According to r²SCAN+rVV10, monoclinic TaTlCl₆ (C2/c) has a computed band gap of 2.97 eV. According to r²SCAN+U, low-temperature V₃O₅ has a lowest optical vibration of 94 cm⁻¹.